First-principles data

DFT (PBEsol) gives a neutral Ta-on-Sn antisite in TaSn2 (I4/mcm) (24-atom cell) a mean density of states in a window of roughly ±0.4 eV centred on EF of 0.535 states/eV per atom.
rev-vdW-DF2 gives a Sn atom occupying an In lattice site in SrNi4In2 (I4/mcm) (1 in 8) a mean density of states in a window of roughly ±0.4 eV centred on EF of 0.921 states/eV per atom.
DFT (r2SCAN) predicts that neutral Ta on the Mo site (site 3 of 5) in TaMo10 (C2/m) (33-atom cell) has a mean density of states in a window of roughly ±0.4 eV centred on EF of 0.517 states/eV per atom.
hybrid DFT (HSE06) gives the neutral Ni vacancy (next to 3 Mo, 2 Ni and 5 Si) in MoNi2Si3 (Pmc21) (24-atom cell) a mean density of states in a window of roughly ±0.4 eV centred on EF of 0.193 states/eV per atom.
DFT (r2SCAN) gives the neutral Rh vacancy in YRhAu2 (P4/mmm) (32-atom cell) a mean density of states in a window of roughly ±0.4 eV centred on EF of 0.321 states/eV per atom.
DFT (LDA) predicts that ordered Zn2MgIn0.5Ga0.5 (P-1) has a mean density of states in a window of roughly ±0.4 eV centred on EF of 0.323 states/eV per atom.
DFT (LDA) predicts that P substituting for Sb in SnSbTe3 (P21/m) (1 in 8) has a mean density of states in a window of roughly ±0.4 eV centred on EF of 0.419 states/eV per atom.
DFT (LDA) predicts that La8Rh5Ag (I-4) has a mean density of states in a window of roughly ±0.4 eV centred on EF of 0.650 states/eV per atom.
HSEsol predicts that a neutral Ni-on-B antisite in CaLaPt2Ni6B2 (P6/mmm) (36-atom cell) (remark: doubtful: the average over energy may be far from the value at the Fermi level itself, and can even change the other way) has a mean density of states in a window of roughly ±0.4 eV centred on EF of 0.341 states/eV per atom.
DFT (PBEsol) predicts that a Pb atom occupying an In lattice site in Zr5In2Sn (I4/mcm) (1 in 8) has a mean density of states in a window of roughly ±0.4 eV centred on EF of 1.102 states/eV per atom.
hybrid DFT (HSE06) gives Sn3Te4 (R-3m) a mean density of states in a window of roughly ±0.4 eV centred on EF of 0.460 states/eV per atom.
DFT (PBEsol) predicts that a Fe atom occupying a Pt lattice site (site 1 of 2) in Co13Pt3 (P-6m2) (1 in 9) has a mean density of states in a window of roughly ±0.4 eV centred on EF of 1.032 states/eV per atom, a spin polarization around the Fermi energy of -55.53 %, a total spin magnetic moment of the cell of 70.77 μB and a highest spin moment of any atom of 2.671 μB.